Calculations on EtOH adsorbed on bare Cu(110) (coverage 0.93 per nm², intact) with vdW-DF2 (remark: the same calculation in r2SCAN+rVV10 missed its lab check) yield an E_ads (negative for stable adsorption) of -0.54 eV.
With transition-state theory on r2SCAN+rVV10, we obtain for the reaction Al-N-H* + TaCl5 → Al-N-TaCl4* + HCl (next cycle's ligand exchange; following N-H* + AlMe3 → N-AlMe2* + CH4 and then N-AlMe2* + NH3 → N-AlMe(NH2)* + CH4 and then N-AlMe(NH2)* + NH3 → N-Al(NH2)2* + CH4; the grafted Al is bonded to one N and two NH2 of the surface) on β-phase Si3N4(0001) at coverages of 6.0 NH2 nm⁻² and 6.0 NH nm⁻² (computational cell spanning 1.50 nm^2) (remark: this method missed its lab check on barriers; a higher saddle may lie on the way; other bonds change too; the products lie above the transition state) a log10 k for the surface reaction of the adsorbed reactant (k in s⁻¹, 100 °C) of 2.9, a log10 k for the surface reaction of the adsorbed reactant (k in s⁻¹, 200 °C) of 5.2, a log10 k for the surface reaction of the adsorbed reactant (k in s⁻¹, 300 °C) of 6.7 and a log10 k for the surface reaction of the adsorbed reactant (k in s⁻¹, 400 °C) of 7.7.
Calculations on Cu substituting for one Al atom at a depth of 5.7 Å in Al-terminated NiAl(100) with r2SCAN+rVV10 on rescaled rev-vdW-DF2 geometries (remark: the same calculation in rev-vdW-DF2 missed its lab check on pure metals; the clean slab may be magnetic) yield a substitutional formation energy E_form (Cu supplied by solid copper, Al removed to solid aluminum) of 1.20 eV.
Calculations on interstitial Mo in 4H-SiC in P63mc (4H polytype, charge +3, spin 3/2, about C3v symmetry, nucleus: Mo with 6 C at 2.11 to 2.32 Å and 6 Si at 2.27 to 2.56 Å, part of the defect and with the most spin) with DD-PBE0 on HSE06 geometries (remark: transition-metal guests' couplings missed their lab check; the ground state is unsure; the orbital term is left out, and may be large) yield an a_iso for molybdenum-95 of 45.1 MHz and a molybdenum-95 axial hyperfine coupling b (A∥ = a + 2b) of -1.78 MHz.
Calculations on an ordered monolayer of the carboxylic acid C7H6O2 (R-COOH → RCOO* + ½ H2, R = phenyl) on bare Pd(111) surface (molecular coverage 4.36 nm⁻², 2 per periodic cell) with r2SCAN+rVV10 on rev-vdW-DF2 geometries (remark: this kind of calculation missed its lab check; r2SCAN+rVV10's magnetism here may be an artefact; such changes were mostly too negative) yield a work function shift ΔΦ on coating of -1.50 eV.
Calculations on a substitutional Cu impurity at the Zr site (CuZr) in monoclinic ZrO2 in P21/c, no. 14 (total magnetization (μB): 0 for q = -1, 1 for q = -2) with DD-r2SCAN (remark: the spin is unsure) yield a ΔQ in the one-dimensional configuration coordinate diagram (-1/-2) of 2.09 amu^½ Å and a largest single-atom relaxation between charge states -1 and -2 of 0.16 Å.
Calculations on the decomposition of chemisorbed or physisorbed SiH2OCH(CH3)2 to surface-bound SiHOCH(CH3)2 and H on Si/Ti-terminated Ti5Si3(0001) with harmonic transition-state theory on RPBE//rev-vdW-DF2 (remark: the program warned about an electronic state; the barrier may be too low, as DFT didn't follow the whole path) yield a log10(kf/s⁻¹) at 200 °C of 5.7, a log10(kf/s⁻¹) at 300 °C of 7.0, a log10(kf/s⁻¹) at 400 °C of 7.9 and a lg(k_rev/s⁻¹) at 300 °C, site-normalised, unit coverages of 0.9.
With PBEsol on r2SCAN+rVV10 geometries, we obtain for a perovskite-type BaTiO3/BaSnO3 superlattice with (001) interfaces (2 and 2 cation planes in turn, stress-free, space group Amm2, pseudocubic axes a ≤ b) (remark: not checked against measurements) an average tin Born charge along a of 4.45 e, a mean Born effective charge Z*bb of Sn of 4.45 e, an average c-axis Born charge of tin of 5.02 e, an average oxygen Born charge along a of -2.59 e, a mean Born effective charge Z*bb of O of -2.59 e and an average c-axis Born charge of oxygen of -2.73 e.
Calculations on WC in P-6m2, no. 187 (structure type WC, compressive load ∥ [2-1-10], other σij = 0) with r2SCAN meta-GGA (remark: the structure may change to another form before the highest stress; past the first instability in r2SCAN) yield a strain perpendicular to both the compression axis and [0001] at 22% axial shortening of 6.9 %, a strain perpendicular to both the compression axis and [0001] at 23% axial shortening of 7.2 %, a strain perpendicular to both the compression axis and [0001] at 24% axial shortening of 7.5 %, a strain perpendicular to both the compression axis and [0001] at 26% axial shortening of 8.1 %, a strain perpendicular to both the compression axis and [0001] at 28% axial shortening of 9.4 % and a strain perpendicular to both the compression axis and [0001] at 30% axial shortening of 10.2 %.
With r2SCAN meta-GGA, we obtain for the vacancy–vacancy complex (VO–VO) in alpha-quartz SiO2 in P3221, no. 154 (μ_tot(q = 0) = 0 μB, μ_tot(q = -1) = 1 μB, q = 0 in a metastable atomic configuration) (remark: from an extrapolated curve; such barriers missed their lab check, and real ones can be far lower) a ΔEb for e⁻ capture (Marcus), initial charge state 0 of 0.07 eV.
Calculations on oxalic-acid-induced cleavage of the Zn-O bond in the Zn(OH)(H2O)2-OGa(OH)2(H2O) cluster model of an In, Ga, Zn or Sn oxide (e.g. IGZO or ITO), in aqueous solution (3 additional explicit H₂O, etchant at 1 mol L⁻¹, path starting with binding of the new group at the metal center) with ωB97M-V/SMD//B3LYP-D4 (remark: this method missed its lab check; the metal has fewer neighbors than in many solids, so may react far more easily than its film; the metal may hold too few waters; ωB97M-V's barriers on metals are below measured ones; forms with a further bridge, which can be much lower, were left out) yield a ΔE‡_elec(gas) contribution to ΔG‡ (25 °C) of 22.5 kJ mol⁻¹, an implicit solvation contribution to the free energy barrier at 25 °C of -7.1 kJ mol⁻¹, a ΔZPVE term in ΔG‡ (25 °C) of 8.6 kJ mol⁻¹, a finite-temperature enthalpy correction to the Gibbs free energy barrier (without ZPVE) at 25 °C of -6.1 kJ mol⁻¹ and a −TΔ‡S (25 °C) of 13.0 kJ mol⁻¹.
Calculations on V_O near the interface of orthorhombic Hf0.5Zr0.5O2 with its (100) face on amorphous SiO2 (0.6 Å into the amorphous SiO2 from interface 1, total charge +2, reaction: H in the O vacancy + H on a nearby anion → the vacancy + H2) with r2SCAN meta-GGA (remark: one path at one site in one model; the products have a lower arrangement; not checked against measurements) yield a reaction energy of 1.60 eV.